DFT results

[MACE-MPA-0 (machine-learned potential)] Fe2RhPd (P4/mmm) (remark: not the ground state): formation energy per atom = -0.03 eV atom⁻¹